Compound & Space group & Case & Functional & Remark & Result \\
\hline
rubidium tetrachloroplatinate & P4/mmm, no. 123 & same cell size and shape as Cs2PtCl4 & DFT-PBEsol & - & average distance from each atom to its closest neighbor 2.640 Å; average distance from the Rb site to its 8 nearest neighbors 3.492 Å \\
BaHfO6SrZr & Pmmm, no. 47 & +1.5% [001]/[010] shear strain & DFT-PBEsol & doubtful: the cells may differ in a second way, such as a distortion that only some of them made, so their differences needn't come from the stated change & average distance from each atom to its closest neighbor 2.211 Å; shortest Hf–X distance (X in the first shell) 2.058 Å; longest Hf bond length in the first coordination shell 2.091 Å \\
CoMnNi6 & P4/mmm, no. 123 & biaxially strained by +1.6% in the (001) plane, cell otherwise fixed & DFT-PBEsol & - & average distance from each atom to its closest neighbor 2.471 Å; shortest Ni–X distance (X in the first shell) 2.460 Å; longest Ni bond length in the first coordination shell 2.521 Å \\
Heusler TiNi2Ga & Fm-3m & on the lattice of TiNi2Al & DFT-r2SCAN & - & average distance from each atom to its closest neighbor 2.532 Å; average distance from the Ga site to its 8 nearest neighbors 2.532 Å \\